Formula, Functional, Interface energy [J/m2]
zinc oxide (10-10) contacted by MgCu2, r2SCAN, -2.61